At the PBEsol ΔSCF on r²SCAN geometries level, the complex formed by Hf on the Al site and Ga on the Al site (Hf_Al–Ga_Al) in wurtzite AlN in P6₃mc (charge -1, atom: Ga with 3 N at 2.02 to 2.07 Å, part of the defect) (remark: such values missed their lab check, which had only other elements) shows a Ga 2p binding energy minus that of gallium substituting for aluminum in charge state 0 of -1.34 eV. According to HSE06 ΔSCF, a Ga atom (bonded to 3 O at 1.78 to 1.81 Å and 1 F at 1.90 Å; bonded to the added F; 0.9 Å into the amorphous In3GaZn2O8 from the interface) at an O vacancy with added F (charge +1; 1.2 Å into the amorphous In3GaZn2O8 from the interface) in a stack of a-Al₂O₃/a-In₃GaZn₂O₈ stack (remark: atoms' shifts narrowly missed their lab check; one small model of the interface) has a Ga 2p core-level shift relative to the same atom in the defect-free structure of 0.92 eV. According to LAK ΔSCF on r²SCAN geometries, the nearest metal to an H on metal at an O vacancy holding one H (charge -1; with two electrons trapped on metals) in In-Ga-Zn oxide (amorphous, 4:2:3 metal atomic ratio) (remark: not checked against measurements; a learned potential made the glass; without the cell's charged background, about 0.2 eV higher per unit of positive charge; some sites may ionize in a larger cell; some sites include a lasting rearrangement of the glass; most sites are probably less stable than at charge +1) has an avg. ΔBE(Ga 2p) (8 Ga sites, vs. mean Ga BE of the defect-free film) of 0.07 eV, a lower end of the range of Ga 2p binding-energy shifts ΔE_b at 8 Ga sites (zero at the Ga mean of the film without defects) of -0.51 eV and a Ga 2p BE shift vs. the defect-free film's Ga mean (highest of 8 sites occupied by Ga) of 0.27 eV. At the LAK ΔSCF on r²SCAN geometries level, a Ga atom (with a share of the trapped electrons; neighbours O at 1.91, 1.92 and 1.99 Å; nearest metal Zn at 2.59 Å; 1.39 Å from the defect) at an O vacancy (charge 0; the missing O was bonded to 1 Ga and 2 Zn; nearest metals Ga at 1.4 Å, Zn at 1.5 Å, Zn at 2.1 Å, Zn at 3.1 Å and In at 3.5 Å) in In-Ga-Zn oxide (amorphous, 2:1:3 metal atomic ratio) (remark: not checked against measurements; a learned potential made the glass) shows a Ga 2p core-level binding energy shift relative to the Ga average in the defect-free film of -0.39 eV.